Simulation summary

gaseous TeH(SiMe3), name: hydrido(trimethylsilyl)tellurium
functional: binary-encounter-Bethe (BEB) theory on G0W0 levels//ωB97X-D3(BJ)
remark: not checked against measurements
total electron-impact ionization cross section at 10 eV: 0.751 Å²
total electron-impact ionization cross section at 12 eV: 1.98 Å²
total electron-impact ionization cross section at 15 eV: 4.51 Å²
total electron-impact ionization cross section at 20 eV: 9.29 Å²
total electron-impact ionization cross section at 30 eV: 15.3 Å²
total electron-impact ionization cross section at 50 eV: 19.2 Å²

gaseous MoCl5(thf), name: pentachloro(tetrahydrofuran)molybdenum
functional: binary-encounter-Bethe (BEB) theory on Hartree-Fock orbitals with an ωB97M-V threshold
remark: not checked against measurements; its ionization threshold is unsure
total electron-impact ionization cross section at 10 eV: 0.0829 Å²
total electron-impact ionization cross section at 12 eV: 0.343 Å²
total electron-impact ionization cross section at 15 eV: 2.91 Å²
total electron-impact ionization cross section at 20 eV: 9.56 Å²
total electron-impact ionization cross section at 30 eV: 19.2 Å²
total electron-impact ionization cross section at 50 eV: 27.6 Å²

gaseous WCl5(py), name: pentachloro(pyridine)tungsten
functional: binary-encounter-Bethe (BEB) theory on G0W0 levels//ωB97X-D3(BJ)
remark: not checked against measurements
total electron-impact ionization cross section at 10 eV: 0.167 Å²
total electron-impact ionization cross section at 12 eV: 1.47 Å²
total electron-impact ionization cross section at 15 eV: 6.08 Å²
total electron-impact ionization cross section at 20 eV: 14.5 Å²
total electron-impact ionization cross section at 30 eV: 25.8 Å²
total electron-impact ionization cross section at 50 eV: 34.5 Å²

gaseous MoBr2(CO)4, name: dibromotetracarbonylmolybdenum
functional: binary-encounter-Bethe (BEB) theory on G0W0 levels//ωB97X-D3(BJ)
remark: not checked against measurements
total electron-impact ionization cross section at 10 eV: 0.491 Å²
total electron-impact ionization cross section at 12 eV: 2.21 Å²
total electron-impact ionization cross section at 15 eV: 5.37 Å²
total electron-impact ionization cross section at 20 eV: 10.5 Å²
total electron-impact ionization cross section at 30 eV: 18.4 Å²
total electron-impact ionization cross section at 50 eV: 24.5 Å²

gaseous In(SH)3, name: tris(sulfanyl)indium
functional: binary-encounter-Bethe (BEB) theory on G0W0 levels//ωB97X-D3(BJ)
remark: not checked against measurements
total electron-impact ionization cross section at 10 eV: 0.0314 Å²
total electron-impact ionization cross section at 12 eV: 1.30 Å²
total electron-impact ionization cross section at 15 eV: 3.83 Å²
total electron-impact ionization cross section at 20 eV: 7.91 Å²
total electron-impact ionization cross section at 30 eV: 12.9 Å²
total electron-impact ionization cross section at 50 eV: 16.3 Å²

gaseous NbF2Cl2, name: dichlorodifluoroniobium
functional: binary-encounter-Bethe (BEB) theory on G0W0 levels//ωB97X-D3(BJ)
remark: not checked against measurements
total electron-impact ionization cross section at 10 eV: 0.106 Å²
total electron-impact ionization cross section at 12 eV: 0.247 Å²
total electron-impact ionization cross section at 15 eV: 1.42 Å²
total electron-impact ionization cross section at 20 eV: 4.31 Å²
total electron-impact ionization cross section at 30 eV: 8.48 Å²
total electron-impact ionization cross section at 50 eV: 12.0 Å²

gaseous OsOCl2, name: dichlorooxoosmium
functional: binary-encounter-Bethe (BEB) theory on G0W0 levels//ωB97X-D3(BJ)
remark: not checked against measurements
total electron-impact ionization cross section at 10 eV: 0.134 Å²
total electron-impact ionization cross section at 12 eV: 0.627 Å²
total electron-impact ionization cross section at 15 eV: 2.10 Å²
total electron-impact ionization cross section at 20 eV: 5.28 Å²
total electron-impact ionization cross section at 30 eV: 9.51 Å²
total electron-impact ionization cross section at 50 eV: 12.9 Å²

gaseous TaOCl2, name: dichlorooxotantalum
functional: binary-encounter-Bethe (BEB) theory on G0W0 levels//ωB97X-D3(BJ)
remark: not checked against measurements
total electron-impact ionization cross section at 10 eV: 0.0685 Å²
total electron-impact ionization cross section at 12 eV: 0.237 Å²
total electron-impact ionization cross section at 15 eV: 1.64 Å²
total electron-impact ionization cross section at 20 eV: 4.70 Å²
total electron-impact ionization cross section at 30 eV: 8.61 Å²
total electron-impact ionization cross section at 50 eV: 11.7 Å²

gaseous NiH(dmap), name: (1-dimethylamino-2-propoxo)hydridonickel
functional: binary-encounter-Bethe (BEB) theory on G0W0 levels//ωB97X-D3(BJ)
remark: not checked against measurements
total electron-impact ionization cross section at 10 eV: 0.199 Å²
total electron-impact ionization cross section at 12 eV: 0.932 Å²
total electron-impact ionization cross section at 15 eV: 2.68 Å²
total electron-impact ionization cross section at 20 eV: 6.82 Å²
total electron-impact ionization cross section at 30 eV: 13.4 Å²
total electron-impact ionization cross section at 50 eV: 19.5 Å²

gaseous In(OEt)3, name: triethoxoindium
functional: binary-encounter-Bethe (BEB) theory on G0W0 levels//ωB97X-D3(BJ)
remark: not checked against measurements
total electron-impact ionization cross section at 10 eV: 0.00916 Å²
total electron-impact ionization cross section at 12 eV: 0.905 Å²
total electron-impact ionization cross section at 15 eV: 3.22 Å²
total electron-impact ionization cross section at 20 eV: 8.90 Å²
total electron-impact ionization cross section at 30 eV: 17.5 Å²
total electron-impact ionization cross section at 50 eV: 25.2 Å²

gaseous RuCl2Br, name: bromodichlororuthenium
functional: binary-encounter-Bethe (BEB) theory on Hartree-Fock orbitals with an ωB97M-V threshold
remark: not checked against measurements
total electron-impact ionization cross section at 10 eV: 0.0165 Å²
total electron-impact ionization cross section at 12 eV: 0.176 Å²

gaseous SiH(NCO), name: hydrido(isocyanato)silicon
functional: binary-encounter-Bethe (BEB) theory on G0W0 levels//ωB97X-D3(BJ)
remark: not checked against measurements
total electron-impact ionization cross section at 10 eV: 0.134 Å²
total electron-impact ionization cross section at 12 eV: 0.530 Å²
total electron-impact ionization cross section at 15 eV: 1.44 Å²
total electron-impact ionization cross section at 20 eV: 3.21 Å²
total electron-impact ionization cross section at 30 eV: 5.82 Å²
total electron-impact ionization cross section at 50 eV: 7.93 Å²

gaseous SnCl2Br, name: bromodichlorotin
functional: binary-encounter-Bethe (BEB) theory on G0W0 levels//ωB97X-D3(BJ)
remark: not checked against measurements
total electron-impact ionization cross section at 10 eV: 0.0343 Å²
total electron-impact ionization cross section at 12 eV: 0.405 Å²
total electron-impact ionization cross section at 15 eV: 2.79 Å²
total electron-impact ionization cross section at 20 eV: 6.71 Å²
total electron-impact ionization cross section at 30 eV: 11.5 Å²
total electron-impact ionization cross section at 50 eV: 14.7 Å²

gaseous GaMe3(py), name: trimethyl(pyridine)gallium
functional: binary-encounter-Bethe (BEB) theory on G0W0 levels//ωB97X-D3(BJ)
remark: not checked against measurements
total electron-impact ionization cross section at 10 eV: 0.394 Å²
total electron-impact ionization cross section at 12 eV: 1.42 Å²
total electron-impact ionization cross section at 15 eV: 4.37 Å²
total electron-impact ionization cross section at 20 eV: 10.2 Å²
total electron-impact ionization cross section at 30 eV: 18.6 Å²
total electron-impact ionization cross section at 50 eV: 25.4 Å²

gaseous MoCl5(NiPr2), name: pentachloro(diisopropylamido)molybdenum
functional: binary-encounter-Bethe (BEB) theory on Hartree-Fock orbitals with an ωB97M-V threshold
remark: not checked against measurements; its ionization threshold is unsure; spin-contaminated
total electron-impact ionization cross section at 10 eV: 0.0947 Å²
total electron-impact ionization cross section at 12 eV: 0.381 Å²
total electron-impact ionization cross section at 15 eV: 3.18 Å²
total electron-impact ionization cross section at 20 eV: 11.1 Å²
total electron-impact ionization cross section at 30 eV: 22.9 Å²
total electron-impact ionization cross section at 50 eV: 33.0 Å²

gaseous Cu(OAc), name: (acetato)copper
functional: binary-encounter-Bethe (BEB) theory on G0W0 levels//ωB97X-D3(BJ)
remark: not checked against measurements
total electron-impact ionization cross section at 10 eV: 0.0502 Å²
total electron-impact ionization cross section at 12 eV: 0.457 Å²
total electron-impact ionization cross section at 15 eV: 1.44 Å²
total electron-impact ionization cross section at 20 eV: 3.68 Å²
total electron-impact ionization cross section at 30 eV: 7.07 Å²
total electron-impact ionization cross section at 50 eV: 10.4 Å²

gaseous Ir(OMe)3, name: trimethoxoiridium
functional: binary-encounter-Bethe (BEB) theory on G0W0 levels//ωB97X-D3(BJ)
remark: not checked against measurements
total electron-impact ionization cross section at 10 eV: 0.760 Å²
total electron-impact ionization cross section at 12 eV: 1.79 Å²
total electron-impact ionization cross section at 15 eV: 3.96 Å²
total electron-impact ionization cross section at 20 eV: 8.42 Å²
total electron-impact ionization cross section at 30 eV: 14.9 Å²
total electron-impact ionization cross section at 50 eV: 20.5 Å²

gaseous CH2F, name: fluoromethyl radical
functional: binary-encounter-Bethe (BEB) theory on G0W0 levels//ωB97X-D3(BJ)
remark: not checked against measurements
total electron-impact ionization cross section at 10 eV: 0.0289 Å²
total electron-impact ionization cross section at 12 eV: 0.147 Å²
total electron-impact ionization cross section at 15 eV: 0.338 Å²
total electron-impact ionization cross section at 20 eV: 0.889 Å²
total electron-impact ionization cross section at 30 eV: 2.08 Å²
total electron-impact ionization cross section at 50 eV: 3.29 Å²

gaseous IO, name: iodine monoxide
functional: binary-encounter-Bethe (BEB) theory on G0W0 levels//ωB97X-D3(BJ)
remark: not checked against measurements
total electron-impact ionization cross section at 10 eV: 0.0169 Å²
total electron-impact ionization cross section at 12 eV: 0.352 Å²
total electron-impact ionization cross section at 15 eV: 1.19 Å²
total electron-impact ionization cross section at 20 eV: 2.68 Å²
total electron-impact ionization cross section at 30 eV: 4.62 Å²
total electron-impact ionization cross section at 50 eV: 6.14 Å²

gaseous Sn(NH2)4, name: tetraamidotin
functional: binary-encounter-Bethe (BEB) theory on G0W0 levels//ωB97X-D3(BJ)
remark: not checked against measurements
total electron-impact ionization cross section at 10 eV: 0.147 Å²
total electron-impact ionization cross section at 12 eV: 0.996 Å²
total electron-impact ionization cross section at 15 eV: 2.74 Å²
total electron-impact ionization cross section at 20 eV: 6.03 Å²
total electron-impact ionization cross section at 30 eV: 10.7 Å²
total electron-impact ionization cross section at 50 eV: 14.5 Å²

gaseous ScCp2H, name: bis(cyclopentadienyl)hydridoscandium
functional: binary-encounter-Bethe (BEB) theory on G0W0 levels//ωB97X-D3(BJ)
remark: not checked against measurements
total electron-impact ionization cross section at 10 eV: 1.01 Å²
total electron-impact ionization cross section at 12 eV: 2.84 Å²
total electron-impact ionization cross section at 15 eV: 6.15 Å²
total electron-impact ionization cross section at 20 eV: 12.2 Å²
total electron-impact ionization cross section at 30 eV: 20.8 Å²
total electron-impact ionization cross section at 50 eV: 27.4 Å²

gaseous RuH(hfac)(CO)2, name: dicarbonyl(hexafluoroacetylacetonato)hydridoruthenium
functional: binary-encounter-Bethe (BEB) theory on G0W0 levels//ωB97X-D3(BJ)
remark: not checked against measurements
total electron-impact ionization cross section at 10 eV: 0.0639 Å²
total electron-impact ionization cross section at 12 eV: 0.775 Å²
total electron-impact ionization cross section at 15 eV: 2.29 Å²
total electron-impact ionization cross section at 20 eV: 6.72 Å²
total electron-impact ionization cross section at 30 eV: 15.7 Å²
total electron-impact ionization cross section at 50 eV: 24.9 Å²

gaseous HfI4, name: hafnium tetraiodide
functional: binary-encounter-Bethe (BEB) theory on G0W0 levels//ωB97X-D3(BJ)
remark: not checked against measurements
total electron-impact ionization cross section at 10 eV: 0.128 Å²
total electron-impact ionization cross section at 12 eV: 2.71 Å²
total electron-impact ionization cross section at 15 eV: 8.30 Å²
total electron-impact ionization cross section at 20 eV: 15.1 Å²
total electron-impact ionization cross section at 30 eV: 22.6 Å²
total electron-impact ionization cross section at 50 eV: 26.2 Å²

gaseous ZrPh(OMe)3, name: trimethoxo(phenyl)zirconium
functional: binary-encounter-Bethe (BEB) theory on G0W0 levels//ωB97X-D3(BJ)
remark: not checked against measurements
total electron-impact ionization cross section at 10 eV: 0.667 Å²
total electron-impact ionization cross section at 12 eV: 2.41 Å²
total electron-impact ionization cross section at 15 eV: 6.03 Å²
total electron-impact ionization cross section at 20 eV: 13.4 Å²
total electron-impact ionization cross section at 30 eV: 23.8 Å²
total electron-impact ionization cross section at 50 eV: 32.5 Å²